DFT results

crystal	symmetry	case	method	remark	result
(010) orthorhombic CsPbBr3 surface	-	4.5 Å thick film	DFT (PBE)	doubtful: it includes the strain energy of another functional's geometry	surface energy per unit area 0.1 J m-2
cooperite (PtS)	-	(101) surface, 12.1 Å thick film	PET-OMat-S (machine-learned potential)	-	surface energy per unit area 0.8 J m-2
rhombohedral Hf3W3Bi2	R32	-	AM05	-	density of electronic states g(E) within roughly 0.4 eV on either side of the Fermi level 0.601 states/eV per atom
rhombohedral LaSc2GaO6	R3	-	DFT (PBE)	doubtful: it includes the strain energy of another functional's geometry	E_f -3.0 eV/atom
InTeI	-	Sb dopant on a Te site in a sheet, x_Sb = 25%	DFT (PBE)	doubtful	net μ_spin per cell 0.333 μ_B; maximum local spin moment 0.043 μ_B
(11-20) rhombohedral TiCrC2 surface	R-3m	8.8 Å thick film	DFT-LDA	-	work function Φ 4.5 eV
(110) tetragonal BeZnO2 surface	I-42d	6.0 Å thick film	CHGNet 0.3.0 (machine-learned potential)	-	surface energy per unit area 0.8 J m-2
orthorhombic SnSiO4	Cmmm	neutral O vacancy defect (3-fold site), 24-atom simulation cell, with respect to the elemental phases	SevenNet-0+D3(BJ) (machine-learned potential)	-	formation energy E_f 4.5 eV
(100) CsGaS2-mC16 surface	C2/c	10.7 Å thick film	HSE06 hybrid DFT	-	computed band gap Eg 3.5 eV
(100) tetragonal SnGeO4 surface	P-421m	9.2 Å thick film	DFT (PBE)	doubtful: it includes the strain energy of another functional's geometry	surface energy per unit area 0.9 J m-2
monoclinic Bi2Sb2SeS3Te2	Pm	2D sheet, 2-layer-thick film	PBE+D3(BJ)	doubtful	conduction band minimum below the vacuum level 4.7 eV
rhombohedral CuInAlO4	R3m	neutral O vacancy defect (next to 1 Cu and 3 In), 28-atom simulation cell, with respect to the elemental phases	SevenNet-l3i5 (machine-learned potential)	-	formation energy E_f 3.2 eV